Calculations on YAuIn (space group #189) with DFT (LDA) (remark: doubtful) yield a density of states within about 0.2 eV of the Fermi level of 0.373 states/eV per atom.
With DFT-r2SCAN, we obtain for the (100) surface plane of RhPdAs (space group #129) (3.9 Å film) a density of states within about 0.2 eV of the Fermi level of 0.425 states/eV per atom.
Calculations on Sr2Sb2Te (space group #139) with DFT-r2SCAN (remark: doubtful) yield a density of states within about 0.2 eV of the Fermi level of 0.102 states/eV per atom.
Calculations on the (110) surface plane of Ni4Zn (space group #87) (11.7 Å film) with DFT-PBEsol yield a density of states within about 0.2 eV of the Fermi level of 1.428 states/eV per atom, a spin polarisation near the Fermi level of -61.98 % and a largest spin moment on one atom of 0.556 μB.